La2AgZn2 (space group P4/mbm) / r²SCAN / interband ε2 (3 eV): 6.4 / interband ε2 (5 eV): 5.4
Ti₂NbAu (space group P4/mmm) / r²SCAN / interband ε2 (0.5 eV): 70 / interband ε2 (0.75 eV): 56 / interband ε2 (1 eV): 42 / interband ε2 (1.25 eV): 25 / interband ε2 (1.5 eV): 29 / interband ε2 (2 eV): 21
Y₂Ir₇ (space group R3̄m) / r²SCAN / interband ε2 (0.5 eV): 143 / interband ε2 (0.75 eV): 73 / interband ε2 (1 eV): 57 / interband ε2 (1.25 eV): 47 / interband ε2 (1.5 eV): 41 / interband ε2 (2 eV): 31
Cu8ZnAl4 (space group Pmm2) / r²SCAN / interband ε2 (0.5 eV): 106 / interband ε2 (0.75 eV): 63 / interband ε2 (1 eV): 42 / interband ε2 (1.25 eV): 28 / interband ε2 (1.5 eV): 23 / interband ε2 (2 eV): 21
YAg₂Zn₂ (space group C2/m) / r²SCAN / interband ε2 (0.5 eV): 53 / interband ε2 (0.75 eV): 44 / interband ε2 (1 eV): 31 / interband ε2 (1.25 eV): 23 / interband ε2 (1.5 eV): 18 / interband ε2 (2 eV): 16
SrZnBi2 (space group Pnma) / r²SCAN+rVV10 / interband ε2 (0.5 eV): 62 / interband ε2 (0.75 eV): 46 / interband ε2 (1 eV): 43 / interband ε2 (1.25 eV): 17 / interband ε2 (1.5 eV): 9.9 / interband ε2 (2 eV): 12
Mg2Ni3Sn (space group R-3m) / r²SCAN / interband ε2 (3 eV): 9.1 / interband ε2 (5 eV): 7.2
Hf₂Pd₂Sn (space group P4/mbm) / r²SCAN / interband ε2 (0.5 eV): 24 / interband ε2 (0.75 eV): 26 / interband ε2 (1 eV): 39 / interband ε2 (1.25 eV): 38 / interband ε2 (1.5 eV): 27 / interband ε2 (2 eV): 22
YbPb (space group P4/mmm) / r²SCAN / interband ε2 (3 eV): 9.8 / interband ε2 (5 eV): 6.4
LaIr₄Se₈ (space group R3̄m) / r²SCAN / interband ε2 (0.5 eV): 15 / interband ε2 (0.75 eV): 7.0 / interband ε2 (1 eV): 0.73 / interband ε2 (1.25 eV): 0.86 / interband ε2 (1.5 eV): 1.4 / interband ε2 (2 eV): 7.8
Au6Zn5 (space group Immm) / r²SCAN / interband ε2 (0.5 eV): 97 / interband ε2 (0.75 eV): 62 / interband ε2 (1 eV): 41 / interband ε2 (1.25 eV): 22 / interband ε2 (1.5 eV): 13 / interband ε2 (2 eV): 7.5
Tb₂Ni₂In (space group Cmmm) / r²SCAN / interband ε2 (3 eV): 12 / interband ε2 (5 eV): 7.0
Ca₂YAg₉ (space group R3̄m) / r²SCAN / interband ε2 (0.5 eV): 115 / interband ε2 (0.75 eV): 58 / interband ε2 (1 eV): 28 / interband ε2 (1.25 eV): 16 / interband ε2 (1.5 eV): 11 / interband ε2 (2 eV): 5.6
Ca₂Pt₃AuZn₄ (space group P4̄m2) / r²SCAN / interband ε2 (0.5 eV): 67 / interband ε2 (0.75 eV): 65 / interband ε2 (1 eV): 45 / interband ε2 (1.25 eV): 28 / interband ε2 (1.5 eV): 21 / interband ε2 (2 eV): 17
Cu₂AuAlSe₄ (space group I4̄2m) / r²SCAN / interband ε2 (0.5 eV): 44 / interband ε2 (0.75 eV): 22 / interband ε2 (1 eV): 11 / interband ε2 (1.25 eV): 5.2 / interband ε2 (1.5 eV): 2.1 / interband ε2 (2 eV): 0.56
La₂RuAgC (space group P4/mmm) / r²SCAN / interband ε2 (3 eV): 8.0 / interband ε2 (5 eV): 6.9
Ca2CuZn3 (space group Fmmm) / r²SCAN / interband ε2 (0.5 eV): 50 / interband ε2 (0.75 eV): 15 / interband ε2 (1 eV): 13 / interband ε2 (1.25 eV): 20 / interband ε2 (1.5 eV): 18 / interband ε2 (2 eV): 5.6
Pt₃Sn₂Bi (space group Cmcm) / r²SCAN / interband ε2 (3 eV): 9.6 / interband ε2 (5 eV): 8.9
BaMgGa (space group Pnma) / r²SCAN / interband ε2 (0.5 eV): 42 / interband ε2 (0.75 eV): 29 / interband ε2 (1 eV): 19 / interband ε2 (1.25 eV): 17 / interband ε2 (1.5 eV): 21 / interband ε2 (2 eV): 18
Ta₄Nb₅W (space group P4/mmm) / r²SCAN / interband ε2 (3 eV): 19 / interband ε2 (5 eV): 23
YAg₄ (space group I4/m) / r²SCAN / interband ε2 (0.5 eV): 15 / interband ε2 (0.75 eV): 18 / interband ε2 (1 eV): 31 / interband ε2 (1.25 eV): 35 / interband ε2 (1.5 eV): 33 / interband ε2 (2 eV): 20
Mg8Rh2Cu (space group C2/m) / r²SCAN / interband ε2 (0.5 eV): 68 / interband ε2 (0.75 eV): 57 / interband ε2 (1 eV): 33 / interband ε2 (1.25 eV): 27 / interband ε2 (1.5 eV): 20 / interband ε2 (2 eV): 18
Y₆ZnS₅ (space group C2/m) / r²SCAN / interband ε2 (0.5 eV): 27 / interband ε2 (0.75 eV): 25 / interband ε2 (1 eV): 25 / interband ε2 (1.25 eV): 23 / interband ε2 (1.5 eV): 17 / interband ε2 (2 eV): 9.4
TiPtZn₂ (space group F4̄3m) / r²SCAN / interband ε2 (3 eV): 17 / interband ε2 (5 eV): 15
NiAu₄Zn₃ (space group P4/mmm) / r²SCAN / interband ε2 (0.5 eV): 99 / interband ε2 (0.75 eV): 44 / interband ε2 (1 eV): 28 / interband ε2 (1.25 eV): 23 / interband ε2 (1.5 eV): 20 / interband ε2 (2 eV): 13
SrCaGa₂Sn₂ (space group P6₃/mmc) / r²SCAN / interband ε2 (3 eV): 21 / interband ε2 (5 eV): 7.0
Ca₂YZn (space group P4mm) / r²SCAN / interband ε2 (0.5 eV): 74 / interband ε2 (0.75 eV): 62 / interband ε2 (1 eV): 41 / interband ε2 (1.25 eV): 21 / interband ε2 (1.5 eV): 16 / interband ε2 (2 eV): 9.5
Sc₃Rh (space group Immm) / r²SCAN / interband ε2 (3 eV): 10 / interband ε2 (5 eV): 7.6
SrRh₂Zn₅ (space group Immm) / r²SCAN / interband ε2 (3 eV): 7.2 / interband ε2 (5 eV): 4.2
CoIr (space group Pmmn) / r²SCAN / interband ε2 (3 eV): 20 / interband ε2 (5 eV): 8.1
ScGa₄ (space group Imma) / r²SCAN / interband ε2 (3 eV): 19 / interband ε2 (5 eV): 7.1
Ba₅Ag₆ (space group Cmmm) / r²SCAN / interband ε2 (3 eV): 4.4 / interband ε2 (5 eV): 2.9